- entrance-channel complex of the protolysis IrCl(CO)3(g) + (CH3)3CNH2(g) → Ir((CH3)3CNH)(CO)3(g) + HCl(g), multiplicity = 1: ωB97X-D3(BJ) Ir-Cl distance (bond that the reaction breaks) 2.39 Å, Ir-Cl Mayer bond order (bond that the reaction breaks) 0.68, H-N distance (bond that the reaction breaks) 1.02 Å, H-N Mayer bond order (bond that the reaction breaks) 0.96, Ir-N distance (bond that the reaction forms) 2.35 Å, Ir-N Mayer bond order (bond that the reaction forms) 0.18
- luzonite-type Ga3AlAs4, Si_Ga center, ordered alloy: r2SCAN with HSE06 band edges + a hydrogenic model with r2SCAN's band mass (remark: this method missed its lab check) transition level above valence band (+1/0) 1.66 eV, transition level below conduction band (+1/0) 0.01 eV
- tetragonal SrTiO3 in I4/mcm, Os on Ti's site, net spin 2 μB at charge +2 and 3 μB at charge +1: HISS (remark: depends on the cell's size; may include a distortion of the host itself; such values missed their lab check) relaxation energy (charge +2, from the geometry of charge +1) 0.98 eV, Huang Rhys factor (charge +2, from the geometry of charge +1) 17, effective phonon energy (charge +2, along the +2/+1 configuration coordinate) 51 meV, relaxation energy (charge +1, from the geometry of charge +2) 1.01 eV, Huang Rhys factor (charge +1, from the geometry of charge +2) 17, effective phonon energy (charge +1, along the +2/+1 configuration coordinate) 52 meV
- Sc in place of one Ir atom 0.3 Å below the Al/Ir-terminated IrAl(110) surface: r2SCAN+rVV10 on rescaled rev-vdW-DF2 geometries (remark: the same calculation in rev-vdW-DF2 missed its lab check on pure metals) substitution energy (Sc taken from solid Sc, Ir returned to solid Ir) -0.36 eV, segregation energy (from the like site 4.4 Å deep, negative if this site is favored) -1.91 eV
- SiO2 on Si3N4, interstitial O (charge 0; 0.5 Å into the amorphous Si3N4 from the interface; nearest its centre are O at 0.0 Å, Si at 1.6 Å and Si at 1.6 Å) in a stack: PBEsol on HSE06 geometries (remark: atoms' shifts narrowly missed their lab check; one small model of the interface) initial-state N 1s binding-energy shift caused by the defect (one atom 3.0 Å from the defect's centre) 0.14 eV, initial-state O 1s binding-energy shift caused by the defect (one atom 3.3 Å from the defect's centre) -0.04 eV, initial-state Si 2p binding-energy shift caused by the defect (one atom 3.4 Å from the defect's centre) -0.32 eV, initial-state N 1s binding-energy shift caused by the defect (one atom 3.5 Å from the defect's centre) 1.08 eV, initial-state O 1s binding-energy shift caused by the defect (one atom 3.6 Å from the defect's centre) -0.07 eV, initial-state Si 2p binding-energy shift caused by the defect (one atom 3.7 Å from the defect's centre, the lower in value of 2 sorts there) -0.14 eV
- surface-bound C2H4 on aluminum-terminated Ni2Al3(10-11): rev-vdW-DF2 shortest bond from adsorbate C to surface Al 2.03 Å, longest C-H bond length within the adsorbate 1.11 Å, C-C bond length within the adsorbate 1.54 Å
- Ir(111) (clean surface), ordered monolayer of the phosphonic acid C12H11O3P (R-PO(OH)2 → RPO3H* + ½ H2, R = biphenyl-4-yl), areal density 3.93 nm⁻², 2-molecule supercell: rev-vdW-DF2 (remark: this kind of calculation missed its lab check) monolayer thickness (from the uncoated surface's top atom to the molecules', not counting H) 10.4 Å
- the reactant complex of the gas-phase protolysis SiHCl2OH + H2O → SiHCl(OH)2 + HCl, singlet: PBE0-D3(BJ)//ωB97X-D3(BJ) (remark: not checked against measurements) enthalpy at 298 K relative to the separated reactants -30.1 kJ/mol
- α-cristobalite SiO2(101) with 4.9 single silanols per nm², reaction In-O-H* + GaMe3 → In-O-GaMe2* + CH4 (next cycle's ligand exchange; following O-H* + InMe3 → O-InMe2* + CH4 and then O-InMe2* + H2O → O-InMe(OH)* + CH4 and then O-InMe(OH)* + H2O → O-In(OH)2* + CH4; the grafted In is bonded to one O and one OH of the surface), 1.63 nm² cell: r2SCAN+rVV10 (remark: not checked against measurements; the starting surface has a lower form) adsorption energy before reaction (negative if bound) -1.06 eV, reaction energy (from the separated reactants to the separated products) -1.29 eV, reaction energy (from the separated reactants to the separated products, at the best site found) -1.47 eV, reaction energy (from the separated reactants to the adsorbed products, before desorption) -1.49 eV, desorption energy of the gaseous product 0.20 eV
- bare rutile SnO2(110), ordered monolayer of the thiol C6H5F9S (R-SH → RS* + H*, R = 1H,1H,2H,2H-perfluorohexyl, H* on a surface anion), 2.33 molecules per nm², 1 per cell: r2SCAN+rVV10 on rev-vdW-DF2 geometries (remark: not checked against measurements; sensitive to the slab's thickness) reaction energy per molecule (from the uncoated surface and the gas, negative if favourable) -2.65 eV
- single-layer InSe stacked on polar single-layer Ga2Te3 with the α-In2Se3 structure, 1×1 on 1×1 supercell, polar layer strained to match, on reversing its polarization from pointing away from InSe to pointing toward it: optB86b-vdW (remark: not checked against measurements; rough, as the gap is nearly or fully closed; sensitive to the choice of valence shells) change in energy 0.68 meV/Å²
- ruthenium metal in #194, pair of substitutional tantalum (replacing ruthenium) and interstitial oxygen atoms, supercell with 96 lattice sites: RPBE on rescaled r2SCAN geometries (remark: not checked against measurements; only an order of magnitude, with no vibrational entropy) log10 of the equilibrium pairing constant (the pairs' concentration over the product of the lone atoms', all per host atom, in dilute solution at 100 °C) 8.0, log10 of the equilibrium pairing constant (the pairs' concentration over the product of the lone atoms', all per host atom, in dilute solution at 400 °C) 4.7